Simulation summary

[PBEsol] (1 1 0)-oriented Co1 Ni1 Si4 surface (I4_1/amd), 7.5 Å thick layer: surface formation energy = 1.78 J/m^2
[PBE] (1 1 0)-oriented MoSi2-type Ti2Zn surface, 8.5 Å thick layer: surface formation energy = 1.88 J/m^2